Simulation summary

NiCuSn4 [P4/mmm] by DFT-r2SCAN -> volume 21.1 Å³/atom
NiPt2Co [P4/mmm] by vdW-DF-cx (remark: doubtful: it includes the strain energy of another functional's geometry) -> energy of mixing from Ni3Co and Pt3Co in the Pm-3m structure -44.20 meV/atom